Crystal  Space group  System  Method  Remark  Result
BP  F-43m  In substituting for B at the P core of a 30° Shockley partial, Burgers vector 1/6⟨112⟩, line along ⟨110⟩, glide plane (111), core structure: glide set, with its core atoms paired along the line, one defect per 12.8 Å of line  r²SCAN  -  nearest-neighbour distance of In in the bulk, charge state 0 2.32 Å; q_Löwdin(In), bulk, defect charge 0 0.24 e; relaxation volume in the bulk, charge state 0 22.2 Å3
an extra In atom in amorphous La2O3  -  charge +1, mean over cells' lowest sites  r²SCAN  this method missed its lab check; a learned potential made the glass  first-neighbour distance of the In atom 2.18 Å